Task: estimate the DD-PBE0 on HSE06 geometries result for an interstitial Ca atom (Ca$_{i}$) in Si-I (charge +1, spin 1/2, about C3v symmetry, nucleus: Si with 4 Si at 2.36 Å, 7.07 Å from the atom with the most spin, mean of 3 alike) (remark: probably depends on the cell's size; the isotropic part lacks core polarization).
Answer: ²⁹Si Fermi contact term -15.6 MHz and axial spin-dipolar term b of the ²⁹Si A-tensor (A∥ = a$_{iso}$ + 2b) -0.12 MHz